Calculated properties

tetragonal H3 Y2 in #132 by r²SCAN -> ξ0 (clean limit, r2SCAN) 952 nm, intrinsic London penetration depth calculated with r²SCAN 80 nm, twice the first moment of the Eliashberg function α²F(ω) in r2SCAN 1489 meV², α²F-weighted log-average phonon energy from r2SCAN 23.7 meV, depairing current density Jd of the defect-free crystal 2 MA/cm²